Q: What does r²SCAN give for AuSn (space group #194) (NiAs structure, sheared on the (0001) plane in the [1-100] direction, all other stresses zero)?
A: The strain energy (at 1.4% shear strain) is 0.4 meV/atom, the strain energy (at 3.5% shear strain) is 2.4 meV/atom, the strain energy (at 7% shear strain) is 9.2 meV/atom, the strain energy (at 10.5% shear strain) is 19.7 meV/atom, the strain energy (at 12.2% shear strain) is 26.2 meV/atom and the strain energy (at 13% shear strain) is 29.3 meV/atom.

Q: What does r²SCAN give for BeTe (space group F-43m) (in tension along [111], other stresses relaxed)?
A: The strain energy (at 15% tensile strain) is 137.8 meV/atom.

Task: estimate the r2SCAN+rVV10 result for tungsten disulfide (WS2) (space group #194) (2H, uniaxial tensile stress along [10-10]).
Answer: strain energy (at 15% tensile strain) 224.6 meV/atom, strain energy (at 17.5% tensile strain) 290.5 meV/atom, strain energy (at 20% tensile strain) 360.8 meV/atom, strain energy (at 22.5% tensile strain) 434.1 meV/atom, strain energy (at 25% tensile strain) 509.2 meV/atom and strain energy (at 27.5% tensile strain) 584.5 meV/atom

Task: estimate the r²SCAN result for silicon carbide (SiC) (space group #186) (wurtzite phase, under uniaxial tensile stress in the [2-1-10] direction).
Answer: strain energy (at 30% tensile strain) 812.7 meV/atom, strain energy (at 32.5% tensile strain) 902.5 meV/atom and strain energy (at 35% tensile strain) 989.9 meV/atom

Q: What does r²SCAN give for rhodium silicide (RhSi) (space group #198) (B20 structure, (001)[110] shear, other stresses relaxed)?
A: The strain energy (at 1.4% shear strain) is 0.8 meV/atom, the strain energy (at 3.5% shear strain) is 5.0 meV/atom, the strain energy (at 7% shear strain) is 19.8 meV/atom, the strain energy (at 10.5% shear strain) is 43.8 meV/atom, the strain energy (at 14% shear strain) is 75.6 meV/atom and the strain energy (at 17.5% shear strain) is 113.7 meV/atom.

Task: estimate the r²SCAN result for nickel trialuminide (NiAl3) (space group #62) (cementite structure with lattice parameters c < a < b, shear on the (010) plane in the [001] direction, remaining stresses relaxed to zero).
Answer: strain energy (at 1.4% shear strain) 0.8 meV/atom, strain energy (at 3.5% shear strain) 5.0 meV/atom, strain energy (at 7% shear strain) 19.3 meV/atom, strain energy (at 10.5% shear strain) 41.2 meV/atom, strain energy (at 14% shear strain) 67.9 meV/atom and strain energy (at 15.8% shear strain) 82.4 meV/atom

Q: What does r²SCAN give for ruthenium monosilicide (RuSi) (space group #221) (stretched along [221], otherwise unconstrained) (remark: past the first instability in r2SCAN)?
A: The strain energy (at 7.5% tensile strain) is 45.0 meV/atom, the strain energy (at 10% tensile strain) is 76.0 meV/atom, the strain energy (at 12.5% tensile strain) is 111.6 meV/atom, the strain energy (at 15% tensile strain) is 149.8 meV/atom, the strain energy (at 17.5% tensile strain) is 189.3 meV/atom and the strain energy (at 20% tensile strain) is 229.0 meV/atom.

Q: What does r²SCAN give for nickel monoaluminide (NiAl) (space group #221) ([100] compression with full transverse and shear relaxation) (remark: past the first instability in r2SCAN)?
A: The strain energy (at 10% compressive strain) is 67.2 meV/atom.

Q: What does r²SCAN give for HfSi2 (space group Cmcm) (C49 structure, axes c < a < b, in tension along [001], other stresses relaxed)?
A: The strain energy (at 1% tensile strain) is 1.3 meV/atom, the strain energy (at 2.5% tensile strain) is 7.8 meV/atom, the strain energy (at 5% tensile strain) is 29.7 meV/atom, the strain energy (at 7.5% tensile strain) is 61.9 meV/atom and the strain energy (at 10% tensile strain) is 101.1 meV/atom.

Task: estimate the r²SCAN result for an ordered alloy with arsenic at a site fraction x = 1/8 on the phosphorus sublattice of indium phosphide (InP) (space group #216) (In8P7As (F-43m), uncharged cell, pure shear stress on (111) along [11-2], other stresses zero).
Answer: strain energy (at 42% shear strain) 227.1 meV/atom and strain energy (at 45.5% shear strain) 252.1 meV/atom

Q: What does r²SCAN give for an ordered alloy with scandium at a site fraction x = 1/4 on the gallium sublattice of gallium nitride (GaN) (space group #186) (wurtzite, charge-neutral Ga3ScN4 cell, space group P3m1, Sc occupying entire (0001) planes, (10-10)[-12-10] shear with all other stress components relaxed) (remark: a metastable form, as the cell has a lower one with no load)?
A: The strain energy (at 1.4% shear strain) is 0.7 meV/atom, the strain energy (at 3.5% shear strain) is 4.4 meV/atom, the strain energy (at 7% shear strain) is 17.3 meV/atom, the strain energy (at 10.5% shear strain) is 37.9 meV/atom, the strain energy (at 14% shear strain) is 65.1 meV/atom and the strain energy (at 17.5% shear strain) is 97.3 meV/atom.

Q: What does r²SCAN give for dinickel silicide (Ni2Si) (space group #62) (Co2Si-type cell with c > a > b, [001] shear loading on (010), otherwise stress-free)?
A: The strain energy (at 21% shear strain) is 63.7 meV/atom and the strain energy (at 24.5% shear strain) is 77.0 meV/atom.

Q: What does r²SCAN give for an ordered alloy with Ta on 1 of 8 Ti sites in TiN (space group Fm-3m) (neutral Ti7TaN8 cell of symmetry Fm-3m, in tension along [100], other stresses relaxed)?
A: The strain energy (at 15% tensile strain) is 216.4 meV/atom and the strain energy (at 17.5% tensile strain) is 263.7 meV/atom.

Q: What does r²SCAN give for quicklime (CaO) (space group #225) (stretched along [110], otherwise unconstrained)?
A: The strain energy (at 1% tensile strain) is 0.8 meV/atom, the strain energy (at 2.5% tensile strain) is 5.1 meV/atom, the strain energy (at 5% tensile strain) is 19.4 meV/atom, the strain energy (at 7.5% tensile strain) is 41.8 meV/atom, the strain energy (at 10% tensile strain) is 71.0 meV/atom and the strain energy (at 12.5% tensile strain) is 105.9 meV/atom.

Q: What does r²SCAN give for ruthenium (Ru) (space group #225) (pure shear stress on the (001) plane in the [110] direction)?
A: The strain energy (at 1.4% shear strain) is 2.1 meV/atom and the strain energy (at 3.5% shear strain) is 13.2 meV/atom.

Q: What does r²SCAN give for ZnO (space group P63mc) (wurtzite structure, in compression along [0001], other stresses relaxed)?
A: The strain energy (at 0.8% compressive strain) is 0.3 meV/atom, the strain energy (at 2% compressive strain) is 2.1 meV/atom, the strain energy (at 4% compressive strain) is 8.0 meV/atom, the strain energy (at 6% compressive strain) is 16.9 meV/atom, the strain energy (at 8% compressive strain) is 27.9 meV/atom and the strain energy (at 8.8% compressive strain) is 32.6 meV/atom.

Q: What does r²SCAN give for cobalt aluminide (CoAl) (space group #221) (isotropic in-plane tensile strain, (111) orientation, out-of-plane lattice spacing optimized) (remark: run without spin, though a magnetic state lies lower at the highest stress)?
A: The strain energy (at 12% biaxial strain) is 353.8 meV/atom, the strain energy (at 14% biaxial strain) is 458.0 meV/atom, the strain energy (at 16% biaxial strain) is 568.8 meV/atom, the strain energy (at 18% biaxial strain) is 684.1 meV/atom, the strain energy (at 20% biaxial strain) is 802.2 meV/atom and the strain energy (at 22% biaxial strain) is 921.8 meV/atom.

Task: estimate the r²SCAN result for niobium disilicide (NbSi2) (space group #180) (C40 structure, (0001)[-12-10] shear, all other stress components relaxed).
Answer: strain energy (at 1.4% shear strain) 1.3 meV/atom, strain energy (at 3.5% shear strain) 8.1 meV/atom, strain energy (at 7% shear strain) 32.1 meV/atom, strain energy (at 10.5% shear strain) 71.3 meV/atom, strain energy (at 14% shear strain) 124.1 meV/atom and strain energy (at 17.5% shear strain) 188.2 meV/atom

Task: estimate the r²SCAN result for aluminum arsenide (AlAs) (space group #216) (under uniaxial strain perpendicular to (100), in-plane lattice parameters fixed).
Answer: strain energy (at 36% tensile strain) 805.7 meV/atom, strain energy (at 39% tensile strain) 911.6 meV/atom, strain energy (at 42% tensile strain) 1016.6 meV/atom and strain energy (at 45% tensile strain) 1119.6 meV/atom

Q: What does r²SCAN give for BP (space group F-43m) (in tension along [100], other stresses relaxed) (remark: past the first instability in r2SCAN)?
A: The strain energy (at 30% tensile strain) is 910.6 meV/atom, the strain energy (at 32.5% tensile strain) is 1039.8 meV/atom, the strain energy (at 35% tensile strain) is 1170.3 meV/atom, the strain energy (at 37.5% tensile strain) is 1300.7 meV/atom and the strain energy (at 40% tensile strain) is 1428.7 meV/atom.

Q: What does r²SCAN give for lithium fluoride (LiF) (space group #225) (pure shear stress on the (110) plane in the [1-10] direction) (remark: past the first instability in r2SCAN)?
A: The strain energy (at 14% shear strain) is 21.1 meV/atom, the strain energy (at 17.5% shear strain) is 31.5 meV/atom, the strain energy (at 21% shear strain) is 42.8 meV/atom, the strain energy (at 24.5% shear strain) is 54.5 meV/atom, the strain energy (at 28% shear strain) is 66.3 meV/atom and the strain energy (at 31.5% shear strain) is 77.9 meV/atom.

Task: estimate the r²SCAN result for an ordered alloy with Y on 1 of 4 Al sites in AlN (space group P63mc) (wurtzite structure, neutral Al3YN4 cell of symmetry P3m1, Y fills whole (0001) planes, in shear on (10-10) along [-12-10], other stresses relaxed) (remark: the cell distorts with no load, and only one orientation of that was followed; a plane has slipped, so the cell is no longer wurtzite).
Answer: strain energy (at 21% shear strain) 145.9 meV/atom and strain energy (at 24.5% shear strain) 183.5 meV/atom

Q: What does r²SCAN give for strontium fluoride (SrF2) (space group #225) (C1 (fluorite) structure, fully relaxed tensile deformation in the [111] direction)?
A: The strain energy (at 15% tensile strain) is 67.5 meV/atom, the strain energy (at 17.5% tensile strain) is 84.2 meV/atom and the strain energy (at 20% tensile strain) is 100.5 meV/atom.

Q: What does r²SCAN give for gallium antimonide (GaSb) (space group #216) (under hydrostatic tension)?
A: The strain energy (at 0.8% mean linear strain) is 2.7 meV/atom, the strain energy (at 2% mean linear strain) is 15.9 meV/atom, the strain energy (at 4% mean linear strain) is 59.3 meV/atom, the strain energy (at 6% mean linear strain) is 124.3 meV/atom, the strain energy (at 8% mean linear strain) is 206.1 meV/atom and the strain energy (at 10% mean linear strain) is 300.4 meV/atom.

Task: estimate the r²SCAN result for beryllium oxide (BeO) (space group #186) (wurtzite phase, under pure shear stress on the (0001) plane in the [1-100] direction).
Answer: strain energy (at 21% shear strain) 124.6 meV/atom, strain energy (at 24.5% shear strain) 163.4 meV/atom, strain energy (at 28% shear strain) 204.4 meV/atom and strain energy (at 31.5% shear strain) 246.6 meV/atom

Q: What does r²SCAN give for CuZn (space group #221) (stretched along [100], otherwise unconstrained)?
A: The strain energy (at 1% tensile strain) is 0.1 meV/atom, the strain energy (at 2.5% tensile strain) is 0.6 meV/atom, the strain energy (at 3.1% tensile strain) is 0.9 meV/atom, the strain energy (at 3.8% tensile strain) is 1.3 meV/atom, the strain energy (at 4.4% tensile strain) is 1.7 meV/atom and the strain energy (at 5% tensile strain) is 2.1 meV/atom.

Task: estimate the r²SCAN result for boron arsenide (BAs) (space group #216) (pure shear stress on the (111) plane in the [1-10] direction).
Answer: strain energy (at 1.4% shear strain) 1.0 meV/atom, strain energy (at 3.5% shear strain) 6.4 meV/atom, strain energy (at 7% shear strain) 25.5 meV/atom, strain energy (at 10.5% shear strain) 56.7 meV/atom, strain energy (at 14% shear strain) 99.0 meV/atom and strain energy (at 17.5% shear strain) 150.3 meV/atom

Task: estimate the r²SCAN result for Si (space group P63/mmc) (hexagonal-diamond structure, in shear on (10-10) along [-12-10], other stresses relaxed).
Answer: strain energy (at 1.4% shear strain) 0.9 meV/atom, strain energy (at 3.5% shear strain) 5.6 meV/atom, strain energy (at 7% shear strain) 22.3 meV/atom, strain energy (at 10.5% shear strain) 48.9 meV/atom, strain energy (at 14% shear strain) 83.5 meV/atom and strain energy (at 17.5% shear strain) 124.9 meV/atom

Q: What does r²SCAN give for an ordered alloy with Bi on 1 of 8 As sites in GaAs (space group F-43m) (neutral Ga8As7Bi cell of symmetry F-43m, in tension along [111], other stresses relaxed)?
A: The strain energy (at 15% tensile strain) is 160.9 meV/atom, the strain energy (at 16.2% tensile strain) is 181.4 meV/atom and the strain energy (at 17.5% tensile strain) is 200.9 meV/atom.